First-principles data

Q: What does DFT-PBEsol give for the Sn_As defect in pyrite-type As₂Pd (substituted fraction x = 1/16)?
A: The density of states N(E) averaged over approximately E_F ± 0.4 eV is 0.339 states/eV per atom.

Q: What does DFT-r2SCAN give for the Si_Co[0] defect (next to 6 Co, 3 Ge and 4 Si) in monoclinic Co₂GeSi in P2₁, monoclinic (pure-element reservoirs, 32-atom supercell)?
A: The E_f is 3.28 eV.

Task: estimate the DFT-PBE result for the (112̄0) facet of trigonal Al₂AsP in P3m1, trigonal (d_slab = 11.9 Å).
Answer: E_vac − E_CBM 3.87 eV

Q: What does DFT-PBE give for the N_O defect (next to 1 Mg and 4 Zn) in trigonal Mg₂O₃Zn in P3̄m1, trigonal (4.17% N doping)?
A: The calculated largest gap near E_F is 1.472 eV and the calculated E_LUMO − E_HOMO is 0.117 eV.

Task: estimate the rVV10 result for a neutral Te-on-Mo antisite (next to 6 Se) in MoSeTe in P-6m2 (24-atom cell).
Answer: calculated largest gap near E_F 0.311 eV and calculated E_LUMO − E_HOMO 0.048 eV

Task: estimate the PET-OMAD-S+D3(BJ) (machine-learned potential) result for a free-standing 2D crystal of triclinic SSeSn in P1, triclinic (2 monolayers).
Answer: cleavage energy E_cl 0.57 J/m²

Q: What does DFT (LDA) give for the As_Se defect in cubic Se₄Tl₃V in I4̄3m, cubic (substituted fraction x = 1/16)?
A: The total magnetization of the cell is 0.998 μB and the largest local spin magnetic moment μ_spin is 0.353 μB.

Q: What does Stillinger-Weber (force field) give for Hg3Zn2SeTe4 in R3m?
A: The B_0 is 48 GPa.